First-principles data

* Hg3STe2 (100) [Cmc2_1, orthorhombic], 20.0 Å thick: r²SCAN electron affinity 4.8 eV
* Rb2AsP2 [Fmmm], neutral As-on-P antisite, 50-atom cell, from the pure elements: MS-PBEl (remark: doubtful: it includes the strain energy of another functional's geometry) formation energy 0.1 eV
* NiAu8 [I4/mmm, tetragonal]: EAM (force field) shear modulus (Hill average) 32.39 GPa, Young's modulus (Hill average) 91.32 GPa, elastic constant C11 222.2 GPa, elastic constant C12 126.4 GPa, elastic constant C13 156.7 GPa, elastic constant C33 191.7 GPa
* SrMg2Sn4 [P-1, triclinic], neutral missing Mg atom, supercell of 28 atoms: r²SCAN density of states within about 0.4 eV of the Fermi level 0.339 states/eV per atom